[PBE] TaWMo [Cmmm]: ΔEf = -0.1 eV atom⁻¹